* BiSb2Sc6Te3 in C2/m: r²SCAN+rVV10 d_NN(Sc–Sb) 2.88 angstrom, d_NN(Sc–Bi) 2.94 angstrom, d_NN(Sc–Te) 2.94 angstrom
* Ba2CdO6U in C2/m: r2SCAN d_NN(U–O) 2.08 angstrom, d_NN(Cd–O) 2.29 angstrom, d_NN(Ba–O) 2.69 angstrom